First-principles data

bond cleavage in SiICH3* yielding CH3* and SiI* on a hexagonal MoSi2(10-11) surface terminated by Si atoms
functional: rev-vdW-DF2
remark: not checked against measurements
ΔE of reaction with adsorbates at infinite separation: -0.14 eV

one Mo atom on substrate-free monolayer 1H-TaS2 with an isolated O_S point defect in the top S sublayer, at the first-order saddle point of the penetration path
functional: rev-vdW-DF2
atom height above the monolayer mid-plane: -0.84 Å
q_Bader(Mo): 1.03 e
m_Hirshfeld(Mo): 0.00 Bohr magnetons
net magnetic moment (spin): 0 Bohr magnetons
minimum Mo–O separation: 2.07 Å
minimum Mo–S separation: 2.19 Å

amorphous oxide of In and Ga in the atomic ratio 1:1, Ga atom (bonded to 5 O; to 6 O without the defect; 2.19 Å from the defect) at an O vacancy (charge +2; the missing O was bonded to 1 In and 2 Ga; nearest metals In at 2.1 Å, Ga at 2.2 Å, Ga at 2.3 Å, Ga at 2.7 Å and Ga at 3.2 Å)
functional: LAK on r2SCAN geometries
remark: such values missed their lab check; a learned potential made the glass; includes a lasting rearrangement of the glass
NQCC C_Q for Ga-71: 20.1 MHz

isolated slab of 12 cation layers cleaved from bulk α-Al2O3 (corundum, R-3c) along the (0001) plane, indexing cell: 4.8 × 4.8 × 13.0 Å, adsorbates: none
functional: one-shot HSE06 on r2SCAN+rVV10 orbitals and geometries
remark: this method missed its lab check; the k-mesh can miss a band edge
average bulk-referenced IP of the two surfaces: 7.54 eV

a-InGaZnO4 cooled at a rate of 3 × 10¹² K/s, O atom (bonded to 4 In and 1 Zn at 2.09 to 2.37 Å), quenched structure 7, no defects
functional: r2SCAN with semicore states
remark: such values missed their lab check; a learned potential made the glass; the sign means little, as η is near 1
¹⁷O quadrupolar coupling constant C_Q: 0.76 MHz

the gas-phase reaction SiH3OH → SiHOH + H2
functional: PBE0-D3(BJ)
magnitude of the imaginary vibrational wavenumber at the saddle point: 1221 cm-1
shortest Si-H distance in the transition state (breaking bond): 1.516 Å
longest Si-H distance in the transition state (breaking bond): 1.686 Å
length of the forming H-H bond at the TS: 1.193 Å

SiF2CH3 on Si-terminated MnP-type RhSi(011), axes b < a < c
functional: optB88-vdW//rev-vdW-DF2
remark: the same calculation in rev-vdW-DF2 missed its lab check
formation energy ΔE_f with respect to gaseous CH4, SiH4, HF and H2: -3.39 eV

V_O near the a-SiO2/a-InGaZnO4 interface, 0.3 Å into the amorphous SiO2 from interface 1, total charge +1, reaction: H in the O vacancy → the vacancy + H on a nearby anion
functional: HISS + transition-state theory with a kT/h prefactor
remark: one path at one site in one model; not checked against measurements
log10 of the zero-point-energy-corrected forward reaction frequency in Hz (s⁻¹) at 125 °C: -12.2
log10 of the zero-point-energy-corrected forward reaction frequency in Hz (s⁻¹) at 400 °C: -1.7
log10 of the ZPE-corrected reverse rate constant in s⁻¹ at 125 °C: -2.5
log10 of the ZPE-corrected reverse rate constant in s⁻¹ at 400 °C: 4.1

the reaction N2H4* → NH2NH* + H* on Mo(321)
functional: harmonic transition-state theory on RPBE//rev-vdW-DF2
log10 of the forward rate constant in s⁻¹ at 200 °C: 6.0
log10 of the forward rate constant in s⁻¹ at 300 °C: 7.2
log10 of the forward rate constant in s⁻¹ at 400 °C: 8.1
log10 of the reverse rate coefficient in s⁻¹ per surface site at 300 °C, for unit coverages of the reacting species: -2.5
log10 of the reactive sticking probability at 300 °C: -0.4

reaction Al(EtCp)(CH3)* → Al(CH3)* + (EtCp)* on Al-terminated RuAl(100)
functional: optB88-vdW//rev-vdW-DF2
remark: this method puts whole depositions too far uphill
ΔE of reaction with adsorbates at infinite separation: 0.37 eV

4H-SiC, defect pair of a B atom occupying a Si lattice site and a B atom occupying a C lattice site, 4H polytype, charge -1, spin 1/2, on the hexagonal site of Si and the quasi-cubic site of C, about Cs symmetry, nucleus: C with 1 B at 1.70 Å and 3 Si at 1.89 to 1.91 Å, 2.94 Å from the atom with the most spin
functional: DFT-HSE06
A(¹³C) principal value (smallest in magnitude): 5.87 MHz
middle principal component of the carbon-13 HFC tensor (ordered by magnitude): 7.08 MHz
¹³C hyperfine principal value A_zz (largest in magnitude): 19.8 MHz
core-polarization contribution to the ¹³C isotropic hyperfine coupling constant: -4.03 MHz

diamond cubic Si in Fd-3m, Ge on Si's site next to interstitial H, net spin 1 μB at charge 0 and 0 μB at charge -1, in a metastable form at charge 0
functional: DFT-r2SCAN
remark: one charge is never the lowest (negative U); this method missed its lab check
transition level ε(−1/0) measured from the VBM: 0.24 eV
transition level ε(−1/0) measured down from the CBM: 0.54 eV